First-principles data

We ran strained cells' levels (r2SCAN, without spin-orbit coupling) on trigonal PdCs2C2 (P-3m1) (temperature: 600, bands: hse06, carriers: electrons, doping: 19) and found that its electrons' deformation potential is 1.8 eV.
We ran r2SCAN+U on triclinic W2FeO6 (P-1) and found that its volume is 12.0 Å³ per atom.
When Bi2Se2S (Pnma) is calculated with strained cells' levels (r2SCAN, without spin-orbit coupling), the electrons' deformation potential is 2.0 eV.
When Cd2Hf7O16 (R-3) is calculated with r2SCAN, the electronic permittivity is 4.50, the lowest optical vibration at Γ is 54 cm⁻¹, the highest vibration at Γ, with the longitudinal shift is 787 cm⁻¹ and the mean frequency of the polar vibrations is 103 cm⁻¹.
We ran PBEsol on alpha-Zn3P2O8 (C2/c) and found that its shear modulus is 23 GPa and its Young's modulus is 58 GPa.
When cubic Pt3Bi3O11 (Pn-3) is calculated with r2SCAN, the density is 11.07 g/cm³, the energy above competing phases is -41 meV/atom, the cohesive energy is 4.24 eV/atom and the states at Fermi level is 0.35 per eV per atom.
When ReMn2CuSi5 (Imm2) is calculated with Meep, on r2SCAN with the gap of HSE06, the wire-grid extinction ratio at 365 nm is 32.7 dB and the wire-grid transmittance at 365 nm is 54 %.
When rhombohedral Pt6SbAsTe2 (R3m) is calculated with r2SCAN+D4, the shear modulus is 26 GPa and the Young's modulus is 71 GPa.
When trigonal SnCdTe2 (P3m1) is calculated with a fit to the RPA's screening (on r2SCAN's bands), the inverse range of the screening is 1.13 Å⁻¹.
When hexagonal TaC (P6_3/mmc) is calculated with r2SCAN+rVV10, the mean ε2 of the transitions between bands from 800 to 2500 nm is 70.4, the mean absorption of a small sphere in water from 700 to 1350 nm is 3.1 μm² per μm³ and the mean absorption of a small sphere in water from 400 to 700 nm is 22.4 μm² per μm³.
We ran r2SCAN on tetragonal ZnY5Sb4 (I4/m) and found that its shear modulus is 30 GPa and its Young's modulus is 77 GPa.
We ran r2SCAN on TiGeSi (Fdd2) and found that its formation energy is -0.43 eV per atom.
When brannerite-type V2MgO6 is calculated with r2SCAN+U, the bulk modulus is 61 GPa.
In the lab, NbCrO4 (P42/mnm) shows a static permittivity of 22 (ceramic, at 4 GHz). When monoclinic NbCrO4 (C2/m) is calculated with r2SCAN+U, with HSE06's ε∞, the static dielectric constant is 13.1.
We ran r2SCAN+rVV10 on Ta3As2 (I4/mmm) and found that its formation energy is -0.48 eV per atom.
When KCuO2 (P4/mbm) is calculated with r2SCAN+U, the share of the heat-carrying phonons' scattering that is by four-phonon collisions at 300 K by the Boltzmann equation in r2SCAN+U is 19.1 %.
When tetragonal BeSiB2N4 (I-4) (temperature: 300) is calculated with Boltzmann equation in r2SCAN, the mean lattice thermal conductivity in r2SCAN at 300 K is 254.7 W/(m K), the lattice thermal conductivity in its worst direction at 300 K by the Boltzmann equation in r2SCAN is 241.58 W/(m K), the ratio of the best direction's lattice thermal conductivity to the worst's at 300 K by the Boltzmann equation in r2SCAN is 1.08, the mean width of the phonons, as a share of their frequency, at 300 K by the Boltzmann equation in r2SCAN is 0.10 % and the share of the lattice thermal conductivity that is tunnelling between modes at 300 K by the Boltzmann equation in r2SCAN is 0.05 %.
We ran r2SCAN on Th3P4-type Zr3N4(411) surface (remark: may be polar) and found that its surface energy is 2.24 J/m².
We ran Boltzmann equation in the hybrid HSE06, with Na's mass set to 6.9 on monoclinic CuNaO2 (C2/m) (temperature: 300, mass of: Na, mass: 6.9) and found that its share of the lattice thermal conductivity that is tunnelling between modes at 300 K by the Boltzmann equation in HSE06, with one element's mass changed is 0.91 %, its share of the heat-carrying phonons' scattering that is by four-phonon collisions at 300 K by the Boltzmann equation in HSE06, with one element's mass changed is 11.4 %, its free path beyond which half of the heat is carried at 300 K by the Boltzmann equation in HSE06, with one element's mass changed is 42.9 nm, its lattice thermal conductivity along a at 300 K by the Boltzmann equation in HSE06, with one element's mass changed is 6.55 W/(m K), its lattice thermal conductivity along b at 300 K by the Boltzmann equation in HSE06, with one element's mass changed is 74.91 W/(m K) and its lattice thermal conductivity along c at 300 K by the Boltzmann equation in HSE06, with one element's mass changed is 6.86 W/(m K).
We ran r2SCAN+rVV10 on orthorhombic Zn3Au2 (Cmcm) and found that its volume is 15.1 Å³ per atom.
When rhombohedral GaBeNS (R3m) is calculated with DD-r2SCANH with spin-orbit coupling, the calculated band gap is 1.37 eV.
We ran HSE06 on FeOCl-type TiNI and found that its calculated band gap is 0.44 eV.
We ran HSE06+D3 on Al4GeP4S (P3m1) and found that its magnetic moment is 0.00 μB per atom.
When hexagonal GaFe3Te2 (P6_3/mmc) (double counting: fixed, bands: r2scan, kelvin: 600) is calculated with r2SCAN+DMFT at 600 K with a fixed double counting, paramagnetic, with an assumed rate for phonons, the resistivity at 600 K by DMFT is 297 μΩ cm and the paramagnet's Seebeck coefficient at 600 K by DMFT is -14 μV/K.